Calculated properties

With harmonic transition-state theory on optB88-vdW//rev-vdW-DF2, we obtain for the reaction H2* + F* → HF* + H* on Mo(321) (remark: the same calculation in rev-vdW-DF2 missed its lab check on barriers) a log10 of the forward rate constant in site⁻¹ s⁻¹ at 200 °C and unit coverages of -2.2, a log10 of the forward rate constant in site⁻¹ s⁻¹ at 300 °C and unit coverages of 0.4, a log10 of the forward rate constant in site⁻¹ s⁻¹ at 400 °C and unit coverages of 2.3 and a log10(k_rev/s⁻¹) at 300 °C, per site at unit coverages of 9.8. Calculations on the reaction step from Al(CH3)3* and RuCl4* to Al(CH3)3Cl* and RuCl3* on the Ru(0001) facet with harmonic transition-state theory on RPBE//rev-vdW-DF2 (remark: only an estimate, as no saddle converged) yield a log10 of the forward rate constant in site⁻¹ s⁻¹ at 200 °C and unit coverages of 10.1, a log10 of the forward rate constant in site⁻¹ s⁻¹ at 300 °C and unit coverages of 10.6 and a log10 of the forward rate constant in site⁻¹ s⁻¹ at 400 °C and unit coverages of 11.0. Calculations on the reaction Ir(CH2CHCH2)(CO)3* + O* → Ir(CO)3* + CH2CH(CH2)O* on Ir(211) with harmonic transition-state theory on r²SCAN+rVV10//rev-vdW-DF2 (remark: the same calculation in rev-vdW-DF2 missed its lab check on barriers; the barrier may be far too high, as the path may not begin at the reactant's lowest pose; only an estimate, as no saddle converged; further bonds break past the saddle) yield a log10 of the forward rate constant in site⁻¹ s⁻¹ at 200 °C and unit coverages of -2.8, a log10 of the forward rate constant in site⁻¹ s⁻¹ at 300 °C and unit coverages of 0.1, a log10 of the forward rate constant in site⁻¹ s⁻¹ at 400 °C and unit coverages of 2.2 and a log10(k_rev/s⁻¹) at 300 °C, per site at unit coverages of -7.9. With harmonic transition-state theory on optB88-vdW//rev-vdW-DF2, we obtain for the reaction Rh(cod)(Cp)* → Rh(Cp)* + cod* on Rh(211) (cod: 1,5-cyclooctadiene) (remark: the same calculation in rev-vdW-DF2 missed its lab check on barriers; DFT didn't follow the whole path) a log10 of the forward rate coefficient in s⁻¹ at 200 °C of 9.5, a log10 of the forward rate coefficient in s⁻¹ at 300 °C of 10.2, a log10 of the forward rate coefficient in s⁻¹ at 400 °C of 10.7, a log10(k_rev/s⁻¹) at 300 °C, per site at unit coverages of -4.0 and a log10 γ at 300 °C, γ = reaction probability per gas-surface collision of 0.0. With harmonic transition-state theory on RPBE//rev-vdW-DF2, we obtain for the reaction CHCHCHC* → CHCHCH* + C* on Si-terminated C54-TiSi2(111) (remark: the surface itself rearranges; the saddle has no imaginary mode on a rigid slab; the barrier may be too low, as DFT didn't follow the whole path) a log10 of the forward rate coefficient in s⁻¹ at 200 °C of -0.9, a log10 of the forward rate coefficient in s⁻¹ at 300 °C of 1.6, a log10 of the forward rate coefficient in s⁻¹ at 400 °C of 3.4 and a log10(k_rev/s⁻¹) at 300 °C, per site at unit coverages of 0.4. Calculations on Al–F bond scission in AlF* to give Al* and F* on Al-terminated Al3Ti(110) with harmonic transition-state theory on optB88-vdW//rev-vdW-DF2 (remark: the same calculation in rev-vdW-DF2 missed its lab check on barriers) yield a log10 of the forward rate coefficient in s⁻¹ at 200 °C of 5.2, a log10 of the forward rate coefficient in s⁻¹ at 300 °C of 6.5, a log10 of the forward rate coefficient in s⁻¹ at 400 °C of 7.4, a log10(k_rev/s⁻¹) at 300 °C, per site at unit coverages of 9.7 and a log10 γ at 300 °C, γ = reaction probability per gas-surface collision of 0.0. Calculations on the cleavage of one H atom from adsorbed COOH to form CO2* and H* on the Sc/Si termination of ScSi(010) (axes chosen so that c < a < b) with harmonic transition-state theory on rev-vdW-DF2 (remark: this method missed its lab check on barriers; the program warned about an electronic state) yield a log10 of the forward rate coefficient in s⁻¹ at 200 °C of 5.1, a log10 of the forward rate coefficient in s⁻¹ at 300 °C of 6.4, a log10 of the forward rate coefficient in s⁻¹ at 400 °C of 7.3 and a log10(k_rev/s⁻¹) at 300 °C, per site at unit coverages of -5.4. Calculations on the reaction Cu(dmap)* → Cu(CH3N(CH3)CH2CH(CH2)O)* + H* on Al-terminated θ-CuAl2(001) (dmap: 1-dimethylamino-2-propoxide) with harmonic transition-state theory on rev-vdW-DF2 (remark: this method missed its lab check on barriers) yield a log10 of the forward rate coefficient in s⁻¹ at 200 °C of -2.2, a log10 of the forward rate coefficient in s⁻¹ at 300 °C of 0.4, a log10 of the forward rate coefficient in s⁻¹ at 400 °C of 2.3 and a log10(k_rev/s⁻¹) at 300 °C, per site at unit coverages of 1.3. With harmonic transition-state theory on optB88-vdW//rev-vdW-DF2, we obtain for the reaction Sc(MeCp)2* → Sc(cyclo[C(CH2)CHCHCHCH])(MeCp)* + H* on Al/Sc-terminated Al3Sc(111) (remark: the same calculation in rev-vdW-DF2 missed its lab check on barriers) a log10 of the forward rate coefficient in s⁻¹ at 200 °C of 1.9, a log10 of the forward rate coefficient in s⁻¹ at 300 °C of 3.8, a log10 of the forward rate coefficient in s⁻¹ at 400 °C of 5.2 and a log10(k_rev/s⁻¹) at 300 °C, per site at unit coverages of 3.8. With harmonic transition-state theory on rev-vdW-DF2, we obtain for the reaction CH2OH* → HCHO* + H* on Ru/Si-terminated CsCl-type RuSi(110) (remark: this method missed its lab check on barriers) a log10 of the forward rate coefficient in s⁻¹ at 200 °C of 7.5, a log10 of the forward rate coefficient in s⁻¹ at 300 °C of 8.4, a log10 of the forward rate coefficient in s⁻¹ at 400 °C of 9.0 and a log10(k_rev/s⁻¹) at 300 °C, per site at unit coverages of 5.7. Calculations on the MoSi2(110) surface step CHNH(a) → HCN(a) + H(a) (tetragonal phase, Mo/Si-terminated) with harmonic transition-state theory on rev-vdW-DF2 (remark: this method missed its lab check on barriers) yield a log10 of the forward rate coefficient in s⁻¹ at 200 °C of 0.8, a log10 of the forward rate coefficient in s⁻¹ at 300 °C of 3.0, a log10 of the forward rate coefficient in s⁻¹ at 400 °C of 4.6 and a log10(k_rev/s⁻¹) at 300 °C, per site at unit coverages of 4.0.